Simulation summary

AuIrF8 [P-421m] / DFT-PBE / magnetization M 0.28 μ_B/atom
Cs18 Cu5 O6 Te6 [P-1] / DFT-r2SCAN (remark: the magnetic order is undecided) / magnetization M 0.03 μ_B/atom